Simulation summary

| crystal | system | functional | remark | result |
|---|---|---|---|---|
| Ti<sub>9</sub>Se<sub>2</sub>(010) (Pbam) contact on LiNbO<sub>2</sub>(0001) (P6<sub>3</sub>/mmc) | - | r2SCAN+rVV10 with HSE06 band edges | this method failed a lab check: a barrier's change between two metals on one substrate | electron barrier height 2.17 eV; hole barrier height 0.19 eV |
| NiSi<sub>2</sub> contact to Si(111), with W segregation | - | r2SCAN with HSE06 band edges | this method failed its lab check | electron barrier height 0.64 eV; hole barrier height 0.48 eV |
| H interstitial at the CoSi<sub>2</sub>(110)/Si(110) interface | 1.59×10¹⁴ per cm² | r2SCAN | an idealized interface; this method failed its lab check | n-type SBH 0.41 eV; SBH for holes 0.37 eV |
| Cu(001) on a fluorite-type CdF<sub>2</sub>(111) substrate | - | r2SCAN+rVV10 with HSE06 band edges | - | electron barrier height 0.41 eV |
| Au<sub>2</sub>Ga contact to AlGaSb<sub>2</sub>(001) | - | r2SCAN with HSE06 band edges | this method failed its lab check | electron barrier height 0.60 eV; hole barrier height 0.25 eV |
| P63/mmc NbSe2(0001) on 6H SiC(0001)B | - | r2SCAN+rVV10 with HSE06 band edges | this method failed a lab check: a barrier's change between two metals on one substrate | electron barrier height 2.14 eV; hole barrier height 0.78 eV |
| SrTl(110) (Pm-3m) contact on InN(11-20) (P6<sub>3</sub>mc) | - | r2SCAN+rVV10 with HSE06 band edges | this method failed a lab check: a barrier's change between two metals on one substrate | electron barrier height -0.64 eV; hole barrier height 1.33 eV |
| Ir(111) on ZrO2(111) (baddeleyite structure) | - | r2SCAN+rVV10 with HSE06 band edges | - | electron barrier height 1.93 eV |
| CaSi contact to Si(001), with F segregation | - | r2SCAN with HSE06 band edges | this method failed its lab check | electron barrier height 0.61 eV; hole barrier height 0.51 eV |
| GdSi contact to β-Ga<sub>2</sub>O<sub>3</sub>(100) | - | r2SCAN with HSE06 band edges | this method failed its lab check; 4f levels left out | electron barrier height 0.01 eV; hole barrier height 4.18 eV |
| Ir contact to BeTe(110) | - | r2SCAN with HSE06 band edges | this method failed a lab check: a barrier's change between two contacts on one III–V crystal; this method failed a lab check: a barrier's change between two nitrides or other such compounds on Si or Ge | electron barrier height 1.44 eV; hole barrier height 0.97 eV |
| WSi<sub>2</sub> contact to AlGaN<sub>2</sub>(0001) | - | r2SCAN with HSE06 band edges | this method failed its lab check | electron barrier height 1.93 eV; hole barrier height 2.25 eV |
| Y on InAlAs2(001) | - | r2SCAN with HSE06 band edges | this method failed a lab check: a barrier's change between two contacts on one III–V crystal; this method failed a lab check: a barrier's change between two nitrides or other such compounds on Si or Ge | electron barrier height 0.35 eV; hole barrier height 1.01 eV |
| PtSn4 on AlN(0001) | - | r2SCAN with HSE06 band edges | this method failed its lab check | electron barrier height 3.14 eV; hole barrier height 2.47 eV |
| Fd-3m NdMg2(100) on F-43m AlP(100) | - | r2SCAN+rVV10 with HSE06 band edges | this method failed a lab check: a barrier's change between two metals on one substrate; 4f levels left out | electron barrier height 0.47 eV; hole barrier height 1.79 eV |
| ScAl<sub>3</sub>(100) (Pm-3m) contact on BaCu<sub>2</sub>S<sub>2</sub>(100) (Pnma) | - | r2SCAN+rVV10 with HSE06 band edges | this method failed a lab check: a barrier's change between two metals on one substrate | electron barrier height 1.19 eV; hole barrier height 0.84 eV |